Simulation summary

A surface Ni atom (bonded to H and 4 Si; 0.1 Å above the adsorbate-free surface's top heavy atom) beside intact adsorbed SiH3Cl on pristine NiSi(010) in the Pnma setting with b as the smallest lattice parameter (coverage 0.89 per nm²) was studied in r²SCAN ΔSCF on r²SCAN+rVV10 geometries (remark: its lab check passed, but had no case like this; the thin slab distorts; the surface is metastable, as it has a lower form; partly dissociated, with a bond stretched by over 18%; at best metastable, as a reacted form is lower), where its Ni 2p3/2 binding energy shift relative to the substrate peak equals -0.82 eV, its Ni 2p3/2 initial-state shift vs. the substrate line equals -0.79 eV and its final-state contribution to the Ni 2p3/2 core-level shift relative to the substrate peak equals -0.03 eV.